crystal	space group	system	method	remark	result
α-quartz SiO2	P3221	S on O's site next to Zr on Si's site, charge +3, spin 1/2, about C1 symmetry, nucleus: Zr with 6 O at 1.88 to 2.63 Å, part of the defect, 3.82 Å from the atom with the most spin	r2SCAN on HSE06 geometries	-	quadrupolar coupling constant of ⁹¹Zr -56.3 MHz; Voronoi spin population of the atom 0.003 electrons
monoclinic hafnium(IV) oxide	P2₁/c, monoclinic	Ba on the Hf site complexed with Zr on the Hf site (BaHf–ZrHf), charge -1, spin 1/2, about C1 symmetry, nucleus: Zr with 7 O at 1.93 to 2.28 Å, part of the defect, 4.68 Å from the atom with the most spin	DD-PBE0 on HSE06 geometries	this charge is never the stable one	quadrupolar coupling constant of ⁹¹Zr 40.3 MHz; Voronoi spin population of the atom 0.000 electrons
monoclinic zirconium(IV) oxide	P2₁/c, monoclinic	Ti on the Zr site complexed with an O monovacancy (TiZr–VO), charge +1, spin 1/2, on the O site with 3 Zr at a mean 2.09 Å, about C1 symmetry, nucleus: Zr with 7 O at 2.07 to 2.31 Å, 3.34 Å from the atom with the most spin	r2SCAN on HSE06 geometries	not checked against measurements	quadrupolar coupling constant of ⁹¹Zr -32.0 MHz
zircon (ZrSiO₄)	-	P on the Si site complexed with a Si monovacancy (PSi–VSi), charge 0, spin 1/2, about Cs symmetry, nucleus: Zr with 8 O at 2.11 to 2.27 Å, 4.83 Å from the atom with the most spin	PBEsol on HSE06 geometries	-	quadrupolar coupling constant of ⁹¹Zr -14.9 MHz; Voronoi spin population of the atom -0.001 electrons
HfZrO4	Pc	Ta on Hf's site, polar orthorhombic phase, Hf and Zr in alternate (001) planes, charge -2, spin 1/2, about C1 symmetry, nucleus: Zr with 7 O at 2.04 to 2.25 Å, 3.4 Å from the atom with the most spin	DD-PBE0 on HSE06 geometries	not checked against measurements; this charge is never the stable one	quadrupolar coupling constant of ⁹¹Zr 25.1 MHz
c-diindium trioxide	-	Zn on the In site complexed with Zr on the In site (ZnIn–ZrIn), charge +1, spin 1/2, on the In site with 6 O at a mean 2.19 Å and the In site with 6 O at a mean 2.19 Å, about C1 symmetry, nucleus: Zr with 6 O at 2.06 to 2.19 Å, part of the defect, 6.17 Å from the atom with the most spin	PBEsol on HSE06 geometries	-	quadrupolar coupling constant of ⁹¹Zr 32.7 MHz; Voronoi spin population of the atom 0.000 electrons
wurtzite aluminium nitride	-	Sc on the Al site complexed with Zr on the Al site (ScAl–ZrAl), charge 0, spin 1/2, about C1 symmetry, nucleus: Zr with 4 N at 2.04 to 2.12 Å, part of the defect and with the most spin	DD-PBE0 on HSE06 geometries	not checked against measurements	quadrupolar coupling constant of ⁹¹Zr 33.1 MHz
hexagonal lanthanum sesquioxide	-	Si on the La site complexed with Zr on the La site (SiLa–ZrLa), charge +1, spin 1/2, about Cs symmetry, nucleus: Zr with 5 O at 2.04 to 2.45 Å and 1 Si at 3.09 Å, part of the defect and with the most spin	PBEsol on HSE06 geometries	not checked against measurements; this charge is never the stable one	quadrupolar coupling constant of ⁹¹Zr -70.3 MHz